First-principles data

hybrid DFT (HSE06) gives C10H10FN2O2V (C2/c) a calculated E_g of 4.87 eV.
hybrid DFT (HSE06) predicts that NpHO (R-3m) has a calculated E_g of 1.86 eV.
DFT (r2SCAN) predicts that Gd2H4Se (R-3m) has a calculated E_g of 1.78 eV.
hybrid DFT (HSE06) gives chromium selenide bromide (CrSeBr) (Pmmn) a calculated E_g of 1.06 eV.